DFT results

r2SCAN+rVV10 run on chalcopyrite SnCdP2 finished: volume = 25.2 Å³/atom
r2SCAN+rVV10 run on TiZnGa2 (P4/mmm) finished: volume = 14.7 Å³/atom
HSE06 run on Bi8Ni8YPr7 (F-43m) finished: volume = 24.0 Å³/atom
r2SCAN run on LuDy6Pr17O36 (P1) finished: volume = 16.9 Å³/atom